{"formula": "Mn₂GaB₆", "sg": "R3̄m", "xc": "r2SCAN+rVV10", "net magnetic moment [μB/atom]": 0.78}
{"formula": "YCo2Sn", "sg": "Fm-3m", "xc": "r2SCAN+rVV10", "net magnetic moment [μB/atom]": 0.31}
{"formula": "Cs₂SrMnI₂Br₄", "sg": "I4/mmm", "xc": "LAK", "net magnetic moment [μB/atom]": 0.50}
{"formula": "CrWPt10", "sg": "I4/mmm", "xc": "HISS", "remark": "doubtful", "net magnetic moment [μB/atom]": 0.38}
{"formula": "Fe2GaB2", "sg": "Cmmm", "xc": "r²SCAN", "net magnetic moment [μB/atom]": 0.61}
{"formula": "Sc₂MnRu₂Sn", "sg": "P3̄m1", "xc": "GGA-PBEsol", "net magnetic moment [μB/atom]": 0.46}
{"formula": "MnFeAgAl3", "sg": "I4/mmm", "xc": "PBEsol+SOC", "net magnetic moment [μB/atom]": 0.38}
{"formula": "Fe₅Ge", "sg": "C2/m", "xc": "GGA-PBEsol", "net magnetic moment [μB/atom]": 1.64}